Q: What does r2SCAN on HSE06 geometries give for Zn_Si-Zn_Si in diamond cubic elemental silicon in #227 (charge +1, spin 1/2, about C2h symmetry, nucleus: Si with 4 Si at 2.33 to 2.36 Å, 3.81 Å from the atom with the most spin, mean of 4 alike) (remark: probably depends on the cell's size; sensitive to the k-mesh)?
A: The Voronoi spin population of the atom is 0.011 electrons.